Simulation summary

formula & symmetry & functional & interband ε2 (3 eV) & interband ε2 (5 eV) \\
\hline
Sc6PTe3Se2 & C2/m & r²SCAN & 6.0 & 8.5 \\